WSb2O6 in P-1, Mn on W's site, site 2i at 0.23 0.27 0.01 / r2SCAN with HSE06 band edges (remark: further charges may be stable) / zero-phonon energy for hole capture at a centre of charge -3 1.38 eV / Franck-Condon shift dFC for capture of a hole by a center of charge -3 0.74 eV / mean phonon energy Eph for capture of a hole by the -3 charge state 60 meV / lower-bound estimate of the Huang–Rhys parameter S for hole trapping in charge state -3 12.3 / ΔEb (classical, nonradiative hole capture, q = -3) 0.14 eV / luminescence peak if a centre of charge -3 captures a hole radiatively 0.64 eV